DFT results

## Fr2RbLuF6 (Fm-3m, no. 225)
r²SCAN results
nearest neighbours (Lu–F): 2.13 Å
nearest neighbours (Rb–F): 2.69 Å
nearest neighbours (Fr–F): 3.42 Å

## water (C2221, no. 20)
r2SCAN+rVV10 results
nearest neighbours (H–O): 0.99 Å